With rev-vdW-DF2, we obtain for the band of the C-H stretch of CH bonded to two O (one mode per cell) at the reacting site after the step O-HfCl3* + HCOOH → O-HfCl2(O2CH)* + HCl (earlier: HfCl4 binds at O-H and loses Cl as HCl) on α-cristobalite SiO$_{2}$(101) surface with 4.9 single silanol groups per nm² (1.6 nm² cell) (remark: not checked against measurements; the product may have lower forms) an integrated IR absorption intensity per cell, polarised along the surface normal of 2.9 km/mol.